Computed values

| Formula | System | Theory | Remark | Result |
|---|---|---|---|---|
| ZnO:B (P6_3mc, N_B = 5.9×10²⁰ cm⁻³, substitutional on 1.39% of the Zn sublattice) | periodic array of neutral dopants, at the undoped r2SCAN lattice | r²SCAN | not checked against measurements | change in the Fermi level's height above the CBM on including SOC (rigid bands of the undoped host filled with as many electrons) 0.000 eV |
| P-4m2 Si$_{3}$Ge with 7.5×10²⁰ Zn atoms/cm³ occupying 2.08% of the Si positions | ordered alloy, periodic array of neutral dopants, site beside 2 Si and 2 Ge, at the undoped r2SCAN lattice, site symmetry mm2 | r²SCAN | not checked against measurements; another form is close in energy, and other methods may prefer it | SOC correction to E$_{V}$ − E$_{F}$ in a rigid-band model of the pristine host at equal hole density 0.037 eV |
| Nb_Ti-doped cubic SrTiO$_{3}$ (Pm-3m) at 6.25% Ti-site occupancy (1.0×10^21 cm^-3) | periodic array of neutral dopants, at the undoped r2SCAN lattice | r²SCAN | not checked against measurements; forms that distort the whole host were lower | change in the Fermi level's height above the CBM on including SOC (rigid bands of the undoped host filled with as many electrons) 0.010 eV |